Calculated properties

ωB97X-D3(BJ) run on gaseous TaCl4(NiPr2)⁻, doublet, anion of: tetrachloro(diisopropylamido)tantalum finished: Hirshfeld charge on the Ta atom = 0.46 e, least positive Hirshfeld charge on one Cl atom = -0.35 e, most positive Hirshfeld charge on one Cl atom = -0.27 e, Hirshfeld charge on the diisopropylamido ligand = -0.18 e, Hirshfeld spin population on the Ta atom = 0.78, lowest Hirshfeld spin population on one Cl atom = 0.04